Simulation summary

crystal & space group & case & functional & remark & result \\
\hline
monoclinic hafnium oxide & - & (Ti$_{\mathrm{Hf}}$ + Va$_{\mathrm{O}}$) complex & r2SCAN & - & lowest total energy found for defects 4.87 Å apart minus that of the nearest pair in the +2 charge state 0.38 eV; lowest total energy found for defects 4.98 Å apart minus that of the nearest pair in the +2 charge state 0.43 eV \\
Ca$_2$LaAg$_2$Al$_7$ intermetallic & R$\bar{3}$m & (0001)-oriented surface, half a plane of Al termination above Ca & r2SCAN & - & specific surface energy 1.01 J/m² \\
scandium chromium nitride (ScCrN$_2$) & R$\bar{3}$m & (10$\bar{1}$1)-oriented surface, half a plane of N termination above half a plane of Cr, half a plane of N and Sc, from the bulk band edges & r2SCAN & - & electron affinity (EA) 3.27 eV \\
cadmium zinc telluride (Cd$_3$ZnTe$_4$) & I$\bar{4}$2m & (001)-oriented surface, half a plane of Cd termination above 2 Te & r2SCAN+rVV10 & - & outward shift δz of outer Cd atoms with respect to mid-slab -1.46 Å \\
Zn2SnSe4 & I-4 & Sn on Zn's site, site 2c at 0 0.5 0.25, in the growth that favours it most & r2SCAN+rVV10 with HSE06 band edges & - & E$_{form}$ at the VBM (q = +2) -0.93 eV; E$_{form}$ at the VBM (q = 0) 1.39 eV \\
La2MgZnSe5 & Cmc21 & (100) surface, ending in La2MgZnSe5 over La2MgZnSe5, from the bulk band edges & r2SCAN & - & IP 4.72 eV \\
magnesium cadmium telluride (MgCd$_3$Te$_4$) & I$\bar{4}$2m & Co$_{\mathrm{Mg}}$ defect & r2SCAN+rVV10 with HSE06 band edges & - & unpaired electron number in the q = 0 state 3; unpaired electron number in the q = -1 state 2 \\
lithium uranium oxide (Li$_4$UO$_5$) & I4/m & N$_{\mathrm{O}}$ defect, Wyckoff position 2b at (0, 0, 0.5), most favourable chemical potential limit for the defect & r2SCAN with HSE06 band edges & - & defect formation energy E^f for a mid-gap Fermi level 3.02 eV \\
EuPdIn$_2$ intermetallic & Cmcm & (001)-oriented surface, In termination above EuPd & r2SCAN & - & electron work function 4.09 eV \\
silver zinc phosphate (AgZnPO$_4$) & P2$_1$/c & Va$_{\mathrm{O}}^{0}$ defect, Wyckoff position 4e at (0.48, 0.54, 0.72), O-rich limit & r2SCAN & - & formation enthalpy 3.85 eV \\
ScTaO4 & Pnc2 & Ta on Sc's site & r2SCAN with HSE06 band edges & further charges may be stable & zero-phonon line (ZPL) for hole capture at q = +1 4.31 eV; Franck-Condon shift d$_{FC}$ for capture of a hole by a center of charge +1 0.82 eV; mean energy of the phonons coupled to hole capture by a centre of charge +1 84 meV; lower bound on the HR factor for hole capture at charge +1 9.7; classical energy barrier for hole capture by multiphonon emission at charge +1 3.75 eV; PL peak position for radiative hole capture by the +1 charge state 3.50 eV \\
monoclinic ZrO2 & P21/c & Ti on Zr's site next to a vacancy of Zr & r2SCAN & the host may rearrange around Ti_Zr–v_Zr(-2); Ti_Zr–v_Zr can rearrange into a lower defect; the host may rearrange around v_Zr(-2); v_Zr can rearrange into a lower defect & binding energy E$_b$ (energy cost of separating the pair) for Ti$_{\mathrm{Zr}}^{0}$ + Va$_{\mathrm{Zr}}^{2-}$ ⇌ (Ti$_{\mathrm{Zr}}$–Va$_{\mathrm{Zr}}$)$^{2-}$ 0.46 eV \\
BaCa$_2$O$_9$Si$_3$ & P$\bar{1}$ & Al$_{\mathrm{Si}}$ defect, most favourable growth environment for this defect, position 2i, (x, y, z) = (0.38, 0.4, 0.78) & r2SCAN with HSE06 band edges & further charges may be stable & E$_{form}$ at the VBM (q = +1) 2.15 eV; E$_{form}$ at the VBM (q = 0) 1.51 eV; E$_{form}$ at the VBM (q = -1) 3.20 eV \\
CsTl intermetallic & Fddd & (001)-oriented surface, Cs termination above Cs and 2 Tl, from the bulk band edges & r2SCAN & - & IP 1.83 eV \\
lithium tin sulfide (Li$_2$SnS$_3$) & C2/c & (001)-oriented surface, half a plane of Li termination above 3 S, from the bulk band edges & r2SCAN & - & electron affinity (EA) 2.90 eV \\
Cu$_2$Ga$_2$STe$_3$ & C2 & Si$_{\mathrm{Ga}}$ defect & HSE06 & further charges may be stable & E(1+/1−) - E$_{VBM}$ 1.30 eV; E$_{CBM}$ - E(1+/1−) 0.18 eV \\